r2SCAN+rVV10 predicts that interstitial Pt in 2H-WSe2 in P63/mmc has a net atomic charge of Pt from Bader analysis, defect charge state 0 of -0.22 e.
r2SCAN gives Pt at an interstitial site (Pt_i) in germanium a net atomic charge of Pt from Bader analysis, defect charge state 0 of -0.72 e.